Computed values

crystal, symmetry, system, functional, remark, result
AlN, -, "N on the Al site (N_{Al}), net spin 1 μB at charge -1 and 2 μB at charge -2", DD-r2SCAN, from an extrapolated curve; such values missed their lab check, structural relaxation energy of the q = -2 state from the atomic positions of the q = -1 state 4.12 eV
diamond cubic Si, Fd-3m, "Se on Si's site next to Se on Si's site, net spin 0 μB at charge +2 and 1 μB at charge +1", DD-r2SCAN, such values missed their lab check, structural relaxation energy of the q = +2 state from the atomic positions of the q = +1 state 0.03 eV; Huang–Rhys S of the final charge state +2 after a vertical transition at the geometry of charge state +1 1.1; effective harmonic phonon energy of the q = +2 potential energy curve in the +2/+1 configuration coordinate diagram 23 meV; structural relaxation energy of the q = +1 state from the atomic positions of the q = +2 state 0.03 eV; Huang–Rhys S of the final charge state +1 after a vertical transition at the geometry of charge state +2 1.1; effective harmonic phonon energy of the q = +1 potential energy curve in the +2/+1 configuration coordinate diagram 23 meV
4H-SiC, -, "Ag substituting for Si (Ag_{Si}), on the hexagonal site of Si, net spin 2 μB at charge +1 and 3 μB at charge 0", HISS, such values missed their lab check, structural relaxation energy of the q = +1 state from the atomic positions of the q = 0 state 0.23 eV; Huang–Rhys S of the final charge state +1 after a vertical transition at the geometry of charge state 0 3.5; effective harmonic phonon energy of the q = +1 potential energy curve in the +1/0 configuration coordinate diagram 50 meV; structural relaxation energy of the q = 0 state from the atomic positions of the q = +1 state 0.24 eV; Huang–Rhys S of the final charge state 0 after a vertical transition at the geometry of charge state +1 3.5; effective harmonic phonon energy of the q = 0 potential energy curve in the +1/0 configuration coordinate diagram 52 meV
α-Al2O3, -, "Rh at an interstitial site (Rh_{i}), net spin 0 μB at charge +3 and 1 μB at charge +2, in a metastable form at charge +3", HISS, such values missed their lab check, structural relaxation energy of the q = +3 state from the atomic positions of the q = +2 state 1.72 eV; Huang–Rhys S of the final charge state +3 after a vertical transition at the geometry of charge state +2 21; effective harmonic phonon energy of the q = +3 potential energy curve in the +3/+2 configuration coordinate diagram 76 meV; structural relaxation energy of the q = +2 state from the atomic positions of the q = +3 state 1.82 eV; Huang–Rhys S of the final charge state +2 after a vertical transition at the geometry of charge state +3 23; effective harmonic phonon energy of the q = +2 potential energy curve in the +3/+2 configuration coordinate diagram 72 meV
monoclinic HfO2, P2_1/c, "Lu substituting for Hf (Lu_{Hf}), net spin 1 μB at charge 0 and 0 μB at charge -1", DD-r2SCAN, the same atoms are lower as another defect; from an extrapolated curve; such values missed their lab check, structural relaxation energy of the q = 0 state from the atomic positions of the q = -1 state 1.04 eV; Huang–Rhys S of the final charge state 0 after a vertical transition at the geometry of charge state -1 32
β-Si3N4, P63/m, "interstitial Fe, net spin 3 μB at charge -1 and 2 μB at charge -2, in a metastable form at charge -2", HISS, such values missed their lab check, structural relaxation energy of the q = -1 state from the atomic positions of the q = -2 state 0.75 eV; Huang–Rhys S of the final charge state -1 after a vertical transition at the geometry of charge state -2 17; effective harmonic phonon energy of the q = -1 potential energy curve in the -1/-2 configuration coordinate diagram 35 meV; structural relaxation energy of the q = -2 state from the atomic positions of the q = -1 state 0.64 eV; Huang–Rhys S of the final charge state -2 after a vertical transition at the geometry of charge state -1 14; effective harmonic phonon energy of the q = -2 potential energy curve in the -1/-2 configuration coordinate diagram 34 meV
zinc-blende Si0.5Ge0.5, -, "Mn at an interstitial site (Mn_{i}), an ordered alloy, net spin 5 μB at charge +2 and 4 μB at charge +1", r2SCAN, such values missed their lab check, structural relaxation energy of the q = +2 state from the atomic positions of the q = +1 state 0.07 eV; Huang–Rhys S of the final charge state +2 after a vertical transition at the geometry of charge state +1 3.8; effective harmonic phonon energy of the q = +2 potential energy curve in the +2/+1 configuration coordinate diagram 19 meV; structural relaxation energy of the q = +1 state from the atomic positions of the q = +2 state 0.07 eV; Huang–Rhys S of the final charge state +1 after a vertical transition at the geometry of charge state +2 3.4; effective harmonic phonon energy of the q = +1 potential energy curve in the +2/+1 configuration coordinate diagram 20 meV
beta-Ga2O3, C2/m, "Tc on Ga's site, on the Ga site with 6 O neighbours at a mean 2.00 Å, net spin 2 μB at charge +2 and 3 μB at charge +1", HSE06, such values missed their lab check, structural relaxation energy of the q = +2 state from the atomic positions of the q = +1 state 0.90 eV; Huang–Rhys S of the final charge state +2 after a vertical transition at the geometry of charge state +1 18; effective harmonic phonon energy of the q = +2 potential energy curve in the +2/+1 configuration coordinate diagram 42 meV; structural relaxation energy of the q = +1 state from the atomic positions of the q = +2 state 1.00 eV; Huang–Rhys S of the final charge state +1 after a vertical transition at the geometry of charge state +2 20; effective harmonic phonon energy of the q = +1 potential energy curve in the +2/+1 configuration coordinate diagram 43 meV
GaN, -, "Si substituting for N (Si_{N}), net spin 0 μB at charge +5 and 1 μB at charge +4", HSE06, it has rearranged away from the named sites; one charge is never the lowest (negative U); the same atoms are lower as another defect; an unsure charge correction; such values missed their lab check, structural relaxation energy of the q = +5 state from the atomic positions of the q = +4 state 0.72 eV; Huang–Rhys S of the final charge state +5 after a vertical transition at the geometry of charge state +4 34; effective harmonic phonon energy of the q = +5 potential energy curve in the +5/+4 configuration coordinate diagram 18 meV; structural relaxation energy of the q = +4 state from the atomic positions of the q = +5 state 1.07 eV; Huang–Rhys S of the final charge state +4 after a vertical transition at the geometry of charge state +5 48; effective harmonic phonon energy of the q = +4 potential energy curve in the +5/+4 configuration coordinate diagram 20 meV
alpha-quartz SiO2, P3_221, "complex formed by As substituting for Si and H at an interstitial site (As_{Si}–H_{i}), net spin 1 μB at charge -1 and 0 μB at charge -2, in a metastable form at charge -1", HISS, one charge is never the lowest (negative U); the pair isn't bound at some charges; such values missed their lab check, structural relaxation energy of the q = -1 state from the atomic positions of the q = -2 state 2.10 eV; structural relaxation energy of the q = -2 state from the atomic positions of the q = -1 state 2.12 eV
Ge, -, "complex formed by a lattice vacancy and H at an interstitial site (V_{Ge}–H_{i}), net spin 0 μB at charge -1 and 1 μB at charge -2", HISS, the spin is unsure; such values missed their lab check, structural relaxation energy of the q = -1 state from the atomic positions of the q = -2 state 0.08 eV; Huang–Rhys S of the final charge state -1 after a vertical transition at the geometry of charge state -2 8.2; effective harmonic phonon energy of the q = -1 potential energy curve in the -1/-2 configuration coordinate diagram 10 meV; structural relaxation energy of the q = -2 state from the atomic positions of the q = -1 state 0.11 eV; Huang–Rhys S of the final charge state -2 after a vertical transition at the geometry of charge state -1 10; effective harmonic phonon energy of the q = -2 potential energy curve in the -1/-2 configuration coordinate diagram 11 meV
diamond (C), -, "substitutional Hf dopant (Hf_{C}), net spin 1 μB at charge +1 and 0 μB at charge 0", DD-r2SCAN, such values missed their lab check, structural relaxation energy of the q = +1 state from the atomic positions of the q = 0 state 0.28 eV; Huang–Rhys S of the final charge state +1 after a vertical transition at the geometry of charge state 0 7.6; effective harmonic phonon energy of the q = +1 potential energy curve in the +1/0 configuration coordinate diagram 37 meV; structural relaxation energy of the q = 0 state from the atomic positions of the q = +1 state 0.29 eV; Huang–Rhys S of the final charge state 0 after a vertical transition at the geometry of charge state +1 7.3; effective harmonic phonon energy of the q = 0 potential energy curve in the +1/0 configuration coordinate diagram 40 meV
zinc-blende BAs, -, "B vacancy (V_{B}), net spin 2 μB at charge -1 and 1 μB at charge -2", DD-r2SCAN, the spin is unsure; such values missed their lab check, structural relaxation energy of the q = -1 state from the atomic positions of the q = -2 state 0.18 eV; Huang–Rhys S of the final charge state -1 after a vertical transition at the geometry of charge state -2 9.0; effective harmonic phonon energy of the q = -1 potential energy curve in the -1/-2 configuration coordinate diagram 20 meV; structural relaxation energy of the q = -2 state from the atomic positions of the q = -1 state 0.12 eV; Huang–Rhys S of the final charge state -2 after a vertical transition at the geometry of charge state -1 6.9; effective harmonic phonon energy of the q = -2 potential energy curve in the -1/-2 configuration coordinate diagram 17 meV
HfZrO4, Pc, "W on Hf's site, net spin 1 μB at charge -5 and 0 μB at charge -6", r2SCAN, one charge is never the lowest (negative U); the same atoms are lower as another defect; an unsure charge correction; one charge would lose its carrier to a band; from an extrapolated curve; such values missed their lab check, structural relaxation energy of the q = -6 state from the atomic positions of the q = -5 state 1.50 eV; Huang–Rhys S of the final charge state -6 after a vertical transition at the geometry of charge state -5 49
hafnon (HfSiO4), -, "H at an interstitial site (H_{i}), net spin 0 μB at charge +1 and 1 μB at charge 0", r2SCAN, one charge is never the lowest (negative U); such values missed their lab check, structural relaxation energy of the q = +1 state from the atomic positions of the q = 0 state 4.32 eV
ZnGaInO4, P2/m, "complex formed by H at an interstitial site and the O self-interstitial (H_{i}–O_{i}), with its cations ordered, net spin 1 μB at charge +2 and 0 μB at charge +1, in a metastable form at charge +1", r2SCAN, the pair isn't bound at some charges; one charge would lose its carrier to a band; from an extrapolated curve; such values missed their lab check, structural relaxation energy of the q = +2 state from the atomic positions of the q = +1 state 0.96 eV